Crystal  Symmetry  Case  Functional  Remark  Result
NbPd14Zn  P4/mmm  neutral Pd vacancy (site 4 of 5), 32-site supercell  r²SCAN  -  average outward movement of the atoms coordinating the defect site -0.060 Å; maximum host-atom displacement 0.087 Å
Hf2TaS3Te3  -  Bi dopant on a Te site (site 2 of 3) in a sheet, 1 in every 9 substituted  PBEsol  -  electronic density of states near the Fermi level (within about 0.4 eV) 0.396 states/eV per atom
InGa3Al2P6  C2  -  PBEsol  -  orientationally averaged effective hole mass (harmonic average) 0.248 m_e; G_Hill 46.05 GPa; E_Hill 116.4 GPa; Poisson's ratio (Voigt–Reuss–Hill average) 0.264; Vickers hardness (empirical model) 6.954 GPa
N2H3I3  P21/m  neutral H vacancy (site 1 of 2), 32-site supercell  PBEsol+D3(BJ)  -  cell spin magnetic moment 1 Bohr magnetons; maximum spin magnetic moment on a single atom 0.460 Bohr magnetons
In2HfSiO7  Cm  (010) surface, 8.8 Å film  HSE06  -  E_vac − E_CBM 3.6 eV
Ba3Pd7In2 (100) surface  C2/m  thickness t = 9.4 Å  AM05  -  work function Φ 2.8 eV
Sr2Ca6Ir (111) surface  Fm-3m  thickness t = 6.5 Å  HSE06  -  computed band-gap energy 0.0 eV
IrAl3  Pnma  In substituting for Al (site 1 of 2), 1 in 24  PBEsol  -  cell parameter a 7.098 Å; b-axis lattice constant 7.614 Å; c 4.745 Å; mean dopant–neighbour distance over the 3 closest atoms 2.695 Å; relative change in mean atomic volume 1.371 %
Al5PAsSb3  R3m  (11-20) surface, 6.3 Å film  HSE06  -  computed minimum vertical band gap 0.683 eV
Ta7Ag  Im-3m  -  EAM (force field)  -  enthalpy of mixing ΔH_mix with respect to pure Im-3m tantalum and Im-3m silver 118.8 meV atom⁻¹; Poisson's ratio (Voigt–Reuss–Hill average) 0.333; polycrystalline longitudinal sound velocity 4.003 km s⁻¹; aggregate shear-wave velocity V_S 2.006 km s⁻¹; elastic Debye temperature θ_D 255.0 K
Ru2Co2CuAl5 (101) surface  P4/mmm  thickness t = 11.6 Å  r²SCAN  -  mean nearest-neighbour distance 2.475 Å; geometric slab thickness excluding atomic radii 11.03 Å; closest atom–atom distance 2.395 Å
Y8CTe3S3  R-3m  neutral Te vacancy, 30-atom cell  PBEsol  -  electronic density of states near the Fermi level (within about 0.4 eV) 0.486 states/eV per atom
Hf2ZrN  Pnna  (100) surface, 11.1 Å film  r²SCAN  -  electronic density of states near the Fermi level (within about 0.2 eV) 0.850 states/eV per atom
AgCrTe2 (11-20) surface  R-3m  thickness t = 7.9 Å  HSE06  -  E_vac − E_CBM 5.1 eV
marcasite-type PtBi2 (001) surface  -  thickness t = 10.4 Å  HSE06  doubtful: it includes the strain energy of another functional's geometry  surface energy σ 0.8 J/m2
NaSr2InBr6  R3  -  DD-RSH-CAM  -  computed largest energy gap near the Fermi level 5.433 eV; computed electronic gap between occupied and empty levels 5.433 eV
Cu2CdSiS2Se2  C2  -  DD-r2SCANH  -  computed largest energy gap near the Fermi level 1.976 eV; computed electronic gap between occupied and empty levels 1.976 eV
KNa2Sb (110) surface  Fm-3m  thickness t = 13.6 Å  vdW-DF-cx  doubtful: it includes the strain energy of another functional's geometry  surface energy σ 0.5 J/m2
La2BiTe (11-20) surface  R-3m  thickness t = 9.2 Å  r²SCAN  -  mean nearest-neighbour distance 3.213 Å; geometric slab thickness excluding atomic radii 7.336 Å; closest atom–atom distance 3.146 Å
Ge3O4 (010) surface  Pbam  thickness t = 16.7 Å  PBEsol  -  ionization potential 5.9 eV
Ru4Ni (001) surface  Immm  thickness t = 6.5 Å  PBEsol  -  surface energy σ 3.1 J/m2
AgCu2  C2/m  neutral Cu antisite on the Ag site (12-fold site), 36-atom simulation cell, Ag-rich chemical potentials  r2SCAN+SOC  doubtful: it includes the strain energy of another functional's geometry  E_form 0.3 eV
MnCu3Al4  P4/mmm  neutral Cu vacancy (next to 8 Al, 5 Cu and 1 Mn), 32-atom cell  r²SCAN  -  average outward movement of the atoms coordinating the defect site -0.051 Å; maximum host-atom displacement 0.118 Å
MgCd3S2Te2  Cm  -  r²SCAN  -  mean nearest-neighbour (NN) distance of sulfur for a coordination number of 4 2.543 Å